Computed values

rhombohedral IrB₃S₃ (R3m, No. 160)
functional: DFT-r2SCAN
computed least direct gap: 2.53 eV

rhombohedral RbBiF₆ (R-3, No. 148)
functional: DFT-HSE06
computed least direct gap: 5.41 eV